{"formula": "zinc-blende GaAs", "sg": "F-43m", "case": "vacancy of Ga, net spin 3 μB at charge 0 and 2 μB at charge -1", "xc": "DD-r2SCAN", "remark": "the spin is unsure; such values missed their lab check", "E_rel (q = 0, from the q = -1 geometry) [eV]": 0.18, "Huang–Rhys factor S for relaxation in charge state 0 from the geometry of charge state -1": 15, "energy of the effective phonon mode at charge 0, 1D configuration coordinate for the 0/-1 transition [meV]": 11, "E_rel (q = -1, from the q = 0 geometry) [eV]": 0.28, "Huang–Rhys factor S for relaxation in charge state -1 from the geometry of charge state 0": 20, "energy of the effective phonon mode at charge -1, 1D configuration coordinate for the 0/-1 transition [meV]": 14}
{"formula": "amorphous In-Zn oxide (In:Zn = 1:1)", "case": "In atom (neighbours O at 2.10, 2.21, 2.28, 2.37 and 2.45 Å; H at 1.84 Å; nearest metal In at 3.12 Å; 1.84 Å from the defect) at interstitial H (charge -1; as H on metal; nearest metals In at 1.8 Å, Zn at 1.9 Å, In at 2.5 Å, In at 2.8 Å and Zn at 2.8 Å)", "xc": "r²SCAN", "remark": "such values missed their lab check, which had only other elements; a learned potential made the glass; usually not the lowest form at this charge; the sign means little, as η is near 1", "¹¹⁵In NMR quadrupolar coupling parameter C_Q [MHz]": -324, "quadrupolar asymmetry parameter η_Q": 0.97}
{"formula": "a free-standing (001) film of 8 cation layers cut from monoclinic (P21/c) ZrO2", "case": "in-plane lattice relaxed, with areas as cut, bare", "xc": "HSE06 on r2SCAN+rVV10 geometries", "remark": "not checked against measurements; the k-mesh can miss a band edge", "electron affinity measured from the bulk E_C to the mean of the two surface vacuum levels [eV]": 3.32}
{"formula": "thermal ALD of Ru on Ru(10-15) using Ru(tmm)(CO)3 and N2H4", "case": "doses: 10 Pa for 2 s then 100 Pa for 10 s, with 5 s purges, tmm: trimethylenemethane", "xc": "a mean-field microkinetic model on optB88-vdW//rev-vdW-DF2 (worse than guessing on published processes)", "remark": "this model missed its lab check; every site acts as a step edge in the model; the precursor already loosens a ligand as it lands; the model has no sink for the precursor's carbon, so any that stays limits growth; no growth of Ru, with solid C favoured; that may be false, as this functional puts deposition too far uphill", "net number of Ru atoms deposited per unit area per cycle at 100 °C [atoms/nm²]": 0.00, "net number of Ru atoms deposited per unit area per cycle at 200 °C [atoms/nm²]": 0.00, "net number of Ru atoms deposited per unit area per cycle at 300 °C [atoms/nm²]": 0.12}
{"formula": "low-density a-InGaZnO4 model with ρ = 5.24 g·cm⁻³", "case": "Zn atom (bonded to 4 O; 3.57 Å from the defect) at an O vacancy holding one H (charge +1; as H on metal; the missing O was bonded to 2 Ga and 1 Zn; nearest metals Ga at 1.9 Å, Zn at 2.7 Å, Ga at 3.1 Å, Zn at 3.2 Å and Ga at 3.3 Å)", "xc": "r²SCAN", "remark": "such values missed their lab check; a learned potential made the glass", "⁶⁷Zn C_Q [MHz]": 23.3, "quadrupolar asymmetry parameter η_Q": 0.86}
{"formula": "acetic acid adsorbed on hydroxylated monoclinic HfO2(001), with 7.6 bridging OH per nm²", "case": "coverage 0.95 per nm², intact", "xc": "HSE06-D3//r2SCAN+rVV10", "remark": "not checked against measurements; at best metastable, as a reacted form is lower in r2SCAN+rVV10", "electronic adsorption energy ΔE_ads, exothermic negative [eV]": -1.29}
{"formula": "gaseous AlMe2(NiPr2)", "case": "name: (diisopropylamido)dimethylaluminium", "xc": "B2GP-PLYP-D3(BJ)//ωB97X-D3(BJ)", "vertical ionization potential [eV]": 7.82}
{"formula": "Ta substituting for one Rh atom in the outermost plane of stepped Rh(211)", "xc": "RPBE on rescaled rev-vdW-DF2 geometries", "remark": "the same calculation in rev-vdW-DF2 missed its lab check on pure metals", "substitution energy of Ta for Rh relative to bulk Ta and bulk Rh [eV]": -1.24, "E_segr from a like site at 4.5 Å depth to this site (negative if exothermic) [eV]": 0.63}